Computed values

When SnIrMn₂Sc₃Ge₂ in Amm2, #38 (+4.5% uniaxial strain along [010], other dimensions held) is calculated with PBEsol+DMFT, the largest persistent d-electron local moment in the paramagnet is 3.162 Bohr magnetons and the largest instantaneous d-shell magnetic moment is 3.391 Bohr magnetons.
We ran PBEsol+DMFT on NiRuWSi₃ in R3m, #160 and found that its largest persistent d-electron local moment in the paramagnet is 0.050 Bohr magnetons and its largest instantaneous d-shell magnetic moment is 1.391 Bohr magnetons.
When Ga₂Hf₂Fe in P4/mbm, #127 is calculated with PBEsol+DMFT, the largest persistent d-electron local moment in the paramagnet is 1.280 Bohr magnetons, the largest instantaneous d-shell magnetic moment is 2.135 Bohr magnetons and the effective mass enhancement is 2.411.
When WTi2S6 in P-6m2 (on the lattice of WMo2S6) is calculated with PBEsol+DMFT, the largest persistent d-electron local moment in the paramagnet is 0.015 Bohr magnetons, the largest instantaneous d-shell magnetic moment is 1.483 Bohr magnetons and the effective mass enhancement is 1.052.
We ran PBEsol+DMFT on NbRh2Co in P4/mmm and found that its largest persistent d-electron local moment in the paramagnet is 0.340 Bohr magnetons, its largest instantaneous d-shell magnetic moment is 1.710 Bohr magnetons and its effective mass enhancement is 1.397.
When D019 Fe3Ga in P63/mmc (+3% biaxial strain in the (0001) plane) is calculated with PBEsol+DMFT, the largest persistent d-electron local moment in the paramagnet is 1.592 Bohr magnetons, the largest instantaneous d-shell magnetic moment is 2.248 Bohr magnetons and the effective mass enhancement is 4.175.
We ran PBEsol+DMFT on Sn₃MoSe₈ in P3̄m1, #164 and found that its largest persistent d-electron local moment in the paramagnet is 1.032 Bohr magnetons, its largest instantaneous d-shell magnetic moment is 2.128 Bohr magnetons and its effective mass enhancement is 1.914.
When Nb₃TiS₄Se₄ in P3m1, #156 (at 3 GPa) is calculated with PBEsol+DMFT, the largest persistent d-electron local moment in the paramagnet is 0.263 Bohr magnetons, the largest instantaneous d-shell magnetic moment is 1.702 Bohr magnetons and the effective mass enhancement is 1.168.
We ran PBEsol+DMFT on ordered Ta₀.₅Nb₀.₅Mo in Pmmm, #47 and found that its largest persistent d-electron local moment in the paramagnet is 0.085 Bohr magnetons, its largest instantaneous d-shell magnetic moment is 1.754 Bohr magnetons and its effective mass enhancement is 1.071.
We ran PBEsol+DMFT on Al₃Fe₅ in Im3̄m, #229 (+2% biaxial strain in the (001) plane) and found that its largest persistent d-electron local moment in the paramagnet is 2.150 Bohr magnetons and its largest instantaneous d-shell magnetic moment is 2.494 Bohr magnetons.
When VAu3 in I4/mmm is calculated with PBEsol+DMFT (remark: not the ground state), the largest persistent d-electron local moment in the paramagnet is 3.042 Bohr magnetons and the largest instantaneous d-shell magnetic moment is 3.278 Bohr magnetons.
When TiSc₃P₂ in P6₃/mmc, #194 (at 6 GPa) is calculated with PBEsol+DMFT, the largest persistent d-electron local moment in the paramagnet is 0.403 Bohr magnetons, the largest instantaneous d-shell magnetic moment is 1.780 Bohr magnetons and the effective mass enhancement is 1.217.
We ran PBEsol+DMFT on AuMn₃N in P4̄m2, #115 and found that its largest persistent d-electron local moment in the paramagnet is 3.593 Bohr magnetons and its largest instantaneous d-shell magnetic moment is 3.749 Bohr magnetons.
When CoMoWTi in Imm2, #44 (on the lattice of TiNbMoCo) is calculated with PBEsol+DMFT, the largest persistent d-electron local moment in the paramagnet is 0.585 Bohr magnetons, the largest instantaneous d-shell magnetic moment is 1.740 Bohr magnetons and the effective mass enhancement is 1.512.
When 1T-CrS₂ is calculated with PBEsol+DMFT, the largest persistent d-electron local moment in the paramagnet is 2.277 Bohr magnetons and the largest instantaneous d-shell magnetic moment is 2.783 Bohr magnetons.
When V₂SnHf₂S₁₀ in P3̄m1, #164 is calculated with PBEsol+DMFT, the largest persistent d-electron local moment in the paramagnet is 0.941 Bohr magnetons, the largest instantaneous d-shell magnetic moment is 1.906 Bohr magnetons and the effective mass enhancement is 1.869.
When Ni₃Pt₂Fe₃Mn₂ in P4/mmm, #123 is calculated with PBEsol+DMFT, the largest persistent d-electron local moment in the paramagnet is 3.444 Bohr magnetons and the largest instantaneous d-shell magnetic moment is 3.624 Bohr magnetons.
When CrAgRb₂I₆ in P3̄m1, #164 is calculated with PBEsol+DMFT, the largest persistent d-electron local moment in the paramagnet is 3.383 Bohr magnetons and the largest instantaneous d-shell magnetic moment is 3.561 Bohr magnetons.
We ran PBEsol+DMFT on Sn₂VS₃Te₂Se in Cm, #8 (on the lattice of TaSn2S3Te2Se) and found that its largest persistent d-electron local moment in the paramagnet is 1.359 Bohr magnetons, its largest instantaneous d-shell magnetic moment is 2.101 Bohr magnetons and its effective mass enhancement is 2.278.
When H₄NiNBr₃ in P6₃, #173 is calculated with PBEsol+DMFT, the largest persistent d-electron local moment in the paramagnet is 1.874 Bohr magnetons and the largest instantaneous d-shell magnetic moment is 1.909 Bohr magnetons.
We ran PBEsol+DMFT on Pd₃RuGe₂Si₂ in P4mm, #99 (-0.75% biaxial strain in the (001) plane) and found that its largest persistent d-electron local moment in the paramagnet is 0.338 Bohr magnetons, its largest instantaneous d-shell magnetic moment is 1.450 Bohr magnetons and its effective mass enhancement is 1.493.
We ran PBEsol+DMFT on Lu3NiAl3Ge2 in P-62m (on the lattice of Y3NiAl3Ge2) and found that its largest persistent d-electron local moment in the paramagnet is 0.070 Bohr magnetons, its largest instantaneous d-shell magnetic moment is 1.003 Bohr magnetons and its effective mass enhancement is 1.062.
We ran PBEsol+DMFT on V₂WS₂Se₄ in Cm, #8 (on the lattice of WMo2S2Se4) and found that its largest persistent d-electron local moment in the paramagnet is 0.427 Bohr magnetons, its largest instantaneous d-shell magnetic moment is 1.829 Bohr magnetons and its effective mass enhancement is 1.373.
When Ti₃S₄Te₂ in P3m1, #156 is calculated with PBEsol+DMFT, the largest persistent d-electron local moment in the paramagnet is 0.092 Bohr magnetons, the largest instantaneous d-shell magnetic moment is 1.518 Bohr magnetons and the effective mass enhancement is 1.093.